{"formula": "HfPdAu₂", "sg": "Pmmn", "xc": "DFT (r2SCAN)", "worst-axis ρ0λ [×10⁻¹⁶ Ω m²]": 24.7}
{"formula": "dichromium pentoxide (Cr₂O₅)", "sg": "Pmmn", "xc": "r2SCAN+U+rVV10", "maximum sphere-projected spin moment [μ_B]": 0.74, "average spin splitting in the highest 1 eV of occupied states [eV]": 0.005, "mean spin splitting ⟨ΔEs⟩ of the empty bands (lowest 1 eV) [eV]": 0.006}
{"formula": "LiCe3S4", "sg": "Pm-3m", "xc": "DFT (r2SCAN)", "nearest-neighbour Ce–S distance [Å]": 2.87, "nearest-neighbour Li–S distance [Å]": 2.87}
{"formula": "YCrGa₅", "sg": "P4/mmm", "xc": "DFT (r2SCAN)", "remark": "metallic, and in good metals electrons carry most of the heat", "bulk/shear modulus ratio": 1.55, "vl [km s⁻¹]": 4.73, "sound velocity vT (shear mode) [km s⁻¹]": 2.78, "average sound speed v_avg [km s⁻¹]": 3.09, "ΘD [K]": 348, "minimum lattice thermal conductivity κ_min [W/mK]": 0.82}
{"formula": "MnCr₂GeS₆", "sg": "R3", "xc": "hybrid DFT (HSE06)", "theoretical direct band gap [eV]": 1.63}
{"formula": "Hf4SnSiC2", "sg": "P-6m2", "xc": "DFT (r2SCAN)", "occupied Si 3p band centre relative to EF [eV]": -2.98, "per-atom electron population of the occupied C(2p) states": 3.3, "occupied C 2p band centre relative to EF [eV]": -3.74}
{"formula": "barium nickel tungstate (Ba₂NiWO₆)", "sg": "Fm3̄m", "xc": "r2SCAN+U shifted to the HSE06 gap", "direct absorption onset at α = 10 μm⁻¹ [eV]": 4.96, "optical absorption coefficient for vertical transitions at a wavelength of 589 nm [per μm]": 0.00, "ideal solar cell efficiency for a 0.5 μm thick absorber with direct absorption only [%]": 0.0}
{"formula": "BaZn₂Ga₂", "sg": "I4/mmm", "xc": "DFT (r2SCAN)", "nearest-neighbour Zn–Ga distance [Å]": 2.64, "nearest-neighbour Ba–Zn distance [Å]": 3.43}
{"formula": "LaYAuGa", "sg": "F-43m", "xc": "DFT (r2SCAN)", "C11 [GPa]": 101, "C12 [GPa]": 55.6, "C44 [GPa]": 18.0}
{"formula": "Sc₄RhCu₂Ag", "sg": "R3̄m", "xc": "DFT (r2SCAN)", "⟨V_Bader⟩(Sc) [Å³]": 11.3, "⟨V_Bader⟩(Rh) [Å³]": 27.2, "⟨V_Bader⟩(Cu) [Å³]": 21.2, "⟨V_Bader⟩(Ag) [Å³]": 26.1}
{"formula": "CsScGeSe3", "sg": "P21/m", "xc": "r2SCAN+SOC", "valence-band spin splitting Δv [meV]": 0.00, "VB spin-splitting coefficient α [eV Å]": 0.00, "spin-orbit-induced spin splitting in the conduction band [meV]": 0.00, "conduction-band spin-splitting constant α [eV Å]": 0.00}
{"formula": "Sr₂Pt₇Ga₁₂", "sg": "P6̄", "xc": "DFT (r2SCAN)", "worst-axis ρ0λ [×10⁻¹⁶ Ω m²]": 48.3}
{"formula": "Ni₃P₂", "sg": "C2/m", "xc": "DFT (r2SCAN)", "Ni 3d partial density of states at the Fermi level per eV per Ni atom": 0.48, "P 3p partial density of states at the Fermi level per eV per P atom": 0.27}
{"formula": "ScTi2AlC", "sg": "P4/mmm", "xc": "DFT (r2SCAN)", "ωp [eV]": 3.48, "rms electron group velocity at EF [×10⁵ m/s]": 3.64, "ρλ [×10⁻¹⁶ Ω m²]": 14.9, "min. plasma freq. [eV]": 3.42, "plasma frequency along the direction where it is highest [eV]": 3.59, "product of resistivity and electron mean free path along the most favourable axis [×10⁻¹⁶ Ω m²]": 14.5}
{"formula": "MgPd₄Ag₄", "sg": "I4/mmm", "xc": "DFT (r2SCAN)", "unscreened intraband plasma energy [eV]": 6.37, "lowest unscreened intraband plasma energy over electric-field directions [eV]": 6.29, "Q_LSP (−ε′/ε″) at 633 nm": 0.46, "solar-weighted absorptance of an optically thick sample [%]": 34, "T_lum (film thickness 10 nm) [%]": 33, "width of the photon-energy range with hyperbolic dispersion [eV]": 0.00}
{"formula": "C₁₃H₇Cl₂F₄Hg₂NO₂", "sg": "P2₁", "xc": "r2SCAN+rVV10", "average volume per atom [A^3/atom]": 12.2}